r²SCAN+rVV10 run on HRe3(013) surface (Immm) finished: work function = 4.9 eV
G₀W₀@r²SCAN, with spin-orbit coupling where it matters, averaged at 300 K, over all directions run on K2NbO6Sb (Fm-3m) finished: mean G₀W₀ electron effective mass = 0.39 mₑ
r2SCAN meta-GGA run on Al4BeTe7 (C2) finished: net magnetization = 0.0 Bohr magnetons per atom
HSE06+D3 run on SbSi3Te6 (R-3) finished: calculated band gap = 1.1 eV